Simulation summary

Within r2SCAN meta-GGA, a (10-10) film of Y3PTe2 (approximately 11 Å thick, indexed in the unit cell of the ordered structure) is found to have a DOS near EF (about ±0.2 eV) of 0.492 states/eV per atom.
Within DFT (PBEsol), the (001) surface of Zr5S2 in C2/c (15.9 Å film) is found to have a DOS near EF (about ±0.2 eV) of 0.823 states/eV per atom.
Within HSE06 hybrid DFT, the (100) PdTa2 surface in P4/nmm (d_slab = 8.2 Å) is found to have a DOS near EF (about ±0.2 eV) of 0.619 states/eV per atom.
A (100) film of Ni3Ru4 (film thickness ~8 Å, {221}-oriented with respect to the parent cubic axes, Ir in place of the outermost Ru) was studied in DFT (PBEsol), where its DOS near EF (about ±0.2 eV) equals 1.440 states/eV per atom.
Within DFT-LDA, the (110) Ga2AgPd8 surface in C2/m (d_slab = 3.8 Å) is found to have a DOS near EF (about ±0.2 eV) of 0.655 states/eV per atom.
the (11-20) TaZr2C2N surface in P3m1 (d_slab = 6.5 Å) was studied in DFT (PBEsol), where its DOS near EF (about ±0.2 eV) equals 0.432 states/eV per atom.
The (001) surface of Au3Ag6In2 in C2/m (10.1 Å film) was studied in HSE12s (remark: doubtful), where its DOS near EF (about ±0.2 eV) equals 0.262 states/eV per atom.
The (110) surface of Y4Ag3Zn in P4/mmm (10.1 Å film) was studied in HSE06 hybrid DFT, where its DOS near EF (about ±0.2 eV) equals 0.754 states/eV per atom.
The (100) surface of NbSiC2 in Pmn21 (9.5 Å film) was studied in MVS, where its DOS near EF (about ±0.2 eV) equals 0.260 states/eV per atom.
Within HSE06 hybrid DFT, W2VGeSi5 in Fmm2 is found to have a DOS near EF (about ±0.2 eV) of 0.267 states/eV per atom.
the (001) In2AuYb surface in Cmcm (d_slab = 7.5 Å) was studied in DFT (PBEsol) (remark: doubtful), where its DOS near EF (about ±0.2 eV) equals 1.696 states/eV per atom.
Within HSE06 hybrid DFT, the (110) MoV3 surface in Cmcm (d_slab = 9.8 Å) is found to have a DOS near EF (about ±0.2 eV) of 0.919 states/eV per atom.
Within r2SCAN+SOC, SiSn in Fmmm is found to have a DOS near EF (about ±0.2 eV) of 0.055 states/eV per atom.
Ga3NbTi4 in I4/mmm was studied in HSE06 hybrid DFT, where its DOS near EF (about ±0.2 eV) equals 0.314 states/eV per atom.
SnVSSe3 in Pm was studied in r2SCAN meta-GGA, where its DOS near EF (about ±0.2 eV) equals 0.392 states/eV per atom, its spin polarisation near the Fermi level equals 61.62 % and its largest on-site spin moment equals 1.345 Bohr magnetons.
The (0001) surface of ScPt2Zn2Ga2 in R-3m (20.7 Å film) was studied in DFT (PBEsol), where its DOS near EF (about ±0.2 eV) equals 0.454 states/eV per atom.
The (0001) surface of MnFe3 in P63/mmc (7.8 Å film) was studied in DFT (PBEsol) (remark: doubtful), where its DOS near EF (about ±0.2 eV) equals 1.107 states/eV per atom, its spin polarisation near the Fermi level equals -16.88 % and its largest on-site spin moment equals 2.070 Bohr magnetons.
the (110) PdV surface in P4/mmm (d_slab = 9.4 Å) was studied in DFT (PBEsol), where its DOS near EF (about ±0.2 eV) equals 1.239 states/eV per atom.
Within MS0, a sheet of PtTaSe3Te in Cm (4-layer-thick film) is found to have a DOS near EF (about ±0.2 eV) of 0.525 states/eV per atom.
the (110) Al4Pd3Mn surface in P4/mmm (d_slab = 4.2 Å) was studied in r2SCAN meta-GGA, where its DOS near EF (about ±0.2 eV) equals 0.377 states/eV per atom, its spin polarisation near the Fermi level equals -17.83 % and its largest on-site spin moment equals 3.997 Bohr magnetons.
the (110) Co4Mn surface in I4/m (d_slab = 3.9 Å) was studied in DFT (PBEsol), where its DOS near EF (about ±0.2 eV) equals 1.220 states/eV per atom, its spin polarisation near the Fermi level equals -35.95 % and its largest on-site spin moment equals 2.691 Bohr magnetons.
Within DFT-LDA, a (001) film of Al2GaCa (slab thickness of about 11 Å, indexed in the ordered cell, Al atoms nearest the surface replaced with In) (remark: doubtful) is found to have a DOS near EF (about ±0.2 eV) of 0.460 states/eV per atom.
Within r2SCAN+D3(BJ), the (010) surface of Ti2Mo3Si3 in Ibam (9.7 Å film) is found to have a DOS near EF (about ±0.2 eV) of 0.679 states/eV per atom.
IrNb8 in Fmmm was studied in HSE06 hybrid DFT, where its DOS near EF (about ±0.2 eV) equals 0.764 states/eV per atom.